Computed values

Compound; Symmetry; Case; Theory; Remark; Total magnetic moment per atom [Bohr magnetons per atom]; lab value
Ir5CoAl4; P4/mmm; -1% biaxial strain in the (001) plane; DFT-PBEsol; -; 0.3; -
CaMn2P2; #139; +1% biaxial strain in (001), no Poisson relaxation; DFT-PBEsol; -; 0.4; -
CaUSi4; #51; -; EV93; not the ground state; 0.3; -
BiFeO3; R3m; -; DFT-r2SCAN; -; 1.0; BiFeO3 (perovskite): saturation moment per atom = 0.01 μB (in a saturating field, 5 K, weak ferromagnetism of canted antiferromagnet, epitaxial film, SQUID magnetometry)
SrCaFeN2; #12; under uniaxial strain of -0.75% in the [100] direction; AK13; -; 0.0; -
ScMn2In4; #139; -; HISS; -; 1.2; -
MnCoCd2; #123; -; rVV10; -; 1.2; -
Co4Ag3Al; #8; -; DFT-r2SCAN; -; 0.8; -
Fe6GaGe; #187; (0001) plane strained biaxially by -3%; DFT-PBEsol; -; 1.5; -
Ti5Fe4Rh; #123; -; AM05; -; 0.0; -
calcite-type FeBO3; R-3c; -; DFT-HSE06; -; 0.0; -
TiTaCo4Pt2; #25; -; DFT-PBEsol; -; 0.3; -
PrSCl; #129; +1.2% [110]/[001] shear strain; B3LYP; -; 0.7; -
CsCl-type FeAl; -; +2% [110] uniaxial strain, lateral dimensions fixed; DFT-r2SCAN; doubtful: the run may have ended in a false, metastable or unconverged electronic or spin state; 0.9; -
V2Fe3Sn3; #47; -; DFT-r2SCAN; -; 1.0; -
ordered TiReS1.5Te2.5; #156; -; r²SCAN+rVV10; doubtful; 0.1; -